Simulation summary

crystal  symmetry  case  theory  remark  result  experiment
orthorhombic Ag2CuSn  Pmn2_1  -  DFT (PBE)  -  DOS near E_F (about ±0.2 eV) 0.277 states/eV per atom  -
monoclinic ordered Hf0.5Zr0.5Se2  P2_1/m  -  DFT (PBE)  -  formation energy from the elements -1.26 eV atom⁻¹  -
Ga2AlN3  P3m1  C substituting for N (site 5 of 6), 5.56% C  PBE0  doubtful: the moment doesn't fit the electron count, so bands are partly filled on this k-mesh  cell spin magnetic moment 0.556 Bohr magnetons; largest single-site spin moment (m_max) 0.154 Bohr magnetons  -
trigonal SnSSe  P3m1  2D slab, 4L  PBE+D3  doubtful  electron affinity χ 5.81 eV  -
orthorhombic silver copper sulfide(1 0 0) surface  Cmcm  5.9 Å thick layer  DFT (PBEsol)  -  electron affinity χ 3.83 eV  -
MnP-type palladium monosilicide(1 0 0) surface  Pnma  8.4 Å thick layer  PW91  doubtful: it includes the strain energy of another functional's geometry  surface formation energy 1.45 J/m^2  -
trigonal ordered Ga0.5In0.5As0.375P0.125Sb0.5  P3m1  -  DFT-LDA  doubtful: it includes the strain energy of another functional's geometry  energy of mixing ΔE_mix (reference states: GaInAsSb and GaInPSb, both in space group P3m1) 0.078 meV per atom  -
orthorhombic Ag2PdSn  Pmn2_1  -  PET-MAD-S 1.6 (machine-learned potential)  without LO-TO splitting  ω_max(Γ) 165 cm-1  -
GeSi2N4  P21/m  (010) surface, 5.9 Å film  DFT (PBE)  doubtful: it includes the strain energy of another functional's geometry  surface formation energy 2.30 J/m^2  -
monoclinic ordered In0.2Ga0.8Sb  Cm  neutral Ga(Sb) (site 5 of 5), 30-atom simulation cell  DFT (PBEsol)  doubtful  cell spin magnetic moment 0.329 Bohr magnetons; largest single-site spin moment (m_max) 0.029 Bohr magnetons  -
hexagonal CoCu(11-20) surface  P-6m2  7.4 Å thick layer  DFT (PBEsol)  -  DOS near E_F (about ±0.2 eV) 1.110 states/eV per atom; electron spin polarization in an energy window around E_F -72.94 %; largest single-site spin moment (m_max) 1.802 Bohr magnetons  -
trigonal Pt3SSe5  P31m  -  HSE06 hybrid DFT  doubtful: the step to a band edge, which was taken from another method's bands, may not hold here  calculated electronic band gap 0.00 eV  -
RuO2  I41/amd  Sb substituting for Ru, 10% Sb  DFT (PBEsol)  -  a 3.834 Å; unit cell dimension c 9.805 Å; average of the 6 shortest interatomic distances from the doping site 2.046 Å; relative change in mean atomic volume 1.466 %  -
wurtzite indium nitride(10-10) surface  -  9.3 Å thick layer  DFT (PBE)  -  electron affinity χ 4.78 eV  InN (P63mc): electron affinity = 5.8 eV (approximate)
rhombohedral ordered Al0.25Ga0.75As0.75P0.25  R3m  -  DFT (PBEsol)  -  calculated density 4.625 g/cm^3; mean nearest-neighbour (NN) spacing 2.407 Å; a 7.933 Å; unit cell dimension c 9.721 Å; average distance between P and its 4 nearest neighbours 2.385 Å; average distance between As and its 4 nearest neighbours 2.445 Å  -
orthorhombic ordered Zn0.5Cd0.5S0.75Se0.25  Amm2  -  r2SCANh  -  calculated electronic band gap 2.05 eV  -
monoclinic In4Ga3BAl2Sb10  C2  -  DFT-LDA  doubtful: it includes the strain energy of another functional's geometry  formation energy from the elements -0.02 eV atom⁻¹  -
SnGe2SeTe2  P3m1  (11-20) surface, 4.2 Å film  DFT (PBE)  -  VBM depth below vacuum 4.51 eV  -
monoclinic CoNiSi4(1 0 0) surface  C2/m  6.2 Å thick layer  DFT (PBE)  doubtful: it includes the strain energy of another functional's geometry  surface formation energy 1.28 J/m^2  -
CsSnICl2  P4/mmm  -  r2SCAN meta-GGA  -  hole conductivity effective mass (directional harmonic mean) 0.071 m0  -
orthorhombic ZrTa2Si6  C222  neutral V(Zr), 36-atom simulation cell  DFT (PBE)  -  DOS near E_F (about ±0.4 eV) 0.292 states/eV per atom  -
rhombohedral Al4C3  R-3m  -  r2SCAN meta-GGA  -  calculated electronic band gap 1.70 eV  band gap = 2.0 eV (approximate value)
hexagonal InAl3C3  P-6m2  neutral Al(In), 28-atom cell, chemical potentials of the pure elements  LAK  doubtful: it includes the strain energy of another functional's geometry  defect formation energy -0.71 eV  -
tetragonal Th2Cu(1 0 1) surface  I4/mcm  6.7 Å thick layer  DFT (PBEsol)  -  surface formation energy 1.42 J/m^2  -
CuPt-type In0.5Ga0.5As(11-20) surface  -  4.2 Å thick layer  MS2  -  electron affinity χ 3.63 eV  -
orthorhombic Sr3P4  Fdd2  -  DFT (PBEsol)  -  formation energy from the elements -1.00 eV atom⁻¹  -
cubic ordered Sn0.5Ge0.5  F-43m  -  r2SCAN meta-GGA  -  mean atomic volume 28.8 Å3/atom  -
triclinic rubidium molybdate  P-1  -  HSE06@PBE  -  calculated max. energy gap near E_F 6.242 eV; calculated HOMO-LUMO energy gap ΔE_HL 6.242 eV  -
rhombohedral Li4PtPdGa2  R3m  Ge(Ga) (next to 4 Li, 1 Pd and 3 Pt), 1 in every 8 substituted  DFT (PBE)  -  DOS near E_F (about ±0.4 eV) 0.327 states/eV per atom  -
rhombohedral BaPbH6(11-20) surface  R-3m  10.9 Å thick layer  PBE+D3(BJ)  doubtful: it includes the strain energy of another functional's geometry  surface formation energy 0.35 J/m^2  -
trigonal MoVSeTe3  P3m1  P(Te) (site 1 of 3), 1 in every 12 substituted  MACE-MPA-0 (machine-learned potential)  doubtful: it includes the strain energy of another functional's geometry  substitutional energy 0.33 eV  -
rhombohedral ordered HgSe0.5Te0.5  R3m  -  DFT (PBEsol)  -  mean atomic volume 31.7 Å3/atom  -